Computed values

formula & symmetry & method & density [g/cm3] & average nearest-neighbor distance ⟨dNN⟩ [Å] & unit-cell parameter a [Å] & c [Å] & average distance from the P site to its 3 nearest neighbors [Å] & experiment \\
\hline
LiPO₃ & R-3c, rhombohedral & DFT-PBEsol & 2.691 & 1.622 & 4.960 & 14.93 & 1.493 & LiPO3 (monoclinic, P2/c): density = 2.461 g/cm³ \\